## ScZnInO4 in R3m, -1.6% uniaxial strain along [11-20]
DFT (PBEsol) results
remark: without LO-TO splitting
highest Γ-point phonon frequency: 637 cm⁻¹

## cubic SRO, pressure: 2.5 GPa
DFT (PBEsol) results
lattice parameter a: 3.894 Å
crystallographic density Dx: 6.656 g/cc
average distance from each atom to its closest neighbor: 2.108 Å
shortest O–neighbor distance in the first coordination shell: 1.947 Å
distance from oxygen to the furthest atom in its first coordination sphere: 1.947 Å
ΔV/V0: -1.260 %
experimental value: SrRuO3 (orthorhombic, Pnma) at ambient pressure: density 6.484 g/cm³

## Li2BiNbO6 in R-3, No. 148
DFT (PBE) results
direction-averaged hole mass mh (harmonic mean): 2.236 m_e
G_Hill: 74.19 GPa
aggregate Young's modulus Y (VRH): 184.2 GPa
elastic constant C11: 217.2 GPa
elastic constant C12: 53.05 GPa

## Y2GaN3 in I4/mmm, No. 139
DFT (PBE) results
direction-averaged hole mass mh (harmonic mean): 0.358 m_e